First-principles data

SnYAs2 (P4/mmm) by OFR2 (remark: doubtful: it includes the strain energy of another functional's geometry) → energy of mixing from SnAs and YAs in the Fm-3m structure 98.09 meV/atom